yttrium niobate (No. 14) | DFT (PBE) | minimum first-shell coordination distance d_min of Nb: 1.948 Å | longest Nb bond length in the first coordination shell: 2.066 Å